Calculated properties

Q: What does GAM give for FeSi2 (P4/mmm)?
A: The density of states N(E) averaged over approximately E$_{F}$ ± 0.4 eV is 0.375 states/eV per atom.

Task: estimate the DFT-HSE06 result for SrZrPt2 (P4/mmm) (remark: without LO-TO splitting).
Answer: maximum zone-center phonon frequency (no LO-TO splitting) 191 cm-1

Q: What does PET-OMat-S (machine-learned potential) give for BaCuGa$_{2}$ (R$\bar{3}$m)?
A: The bulk modulus B$_{0}$ is 43 GPa.

Q: What does DFT-HSE06 give for Ga$_{4}$AlBAs$_{6}$ (P3m1)?
A: The computed band gap is 0.71 eV.